DFT results

CaMgY4O8 (Amm2) by r2SCAN meta-GGA (remark: doubtful: the cell and its end members may not have kept one structure) => energy of mixing from CaY2O4 and MgY2O4 in the Cmcm structure 3.251 meV/atom